Simulation summary

Crystal & System & Functional & Remark & Electrostatic potential step at n_e = 3×10¹³ cm⁻² [mV] \\
\hline
3-layer MoSe₂ with AbA BcB CaC stacking & site order bottom to top, uppercase = anion, symmetric double-gate doping, T_el = 300 K, fixed ions, ΔV = V_vac(top) − V_vac(bottom), each extrapolated to the midplane of the outermost atoms & r2SCAN+rVV10 & this method missed its lab check & -22.8 \\